Simulation summary

- rhombohedral Pb₃As₂Te₆ (space group R3̄m, #166): HSE06 theoretical energy band gap 0.58 eV
- orthorhombic HfZrZn (space group Fmmm, #69): r²SCAN theoretical energy band gap 0.00 eV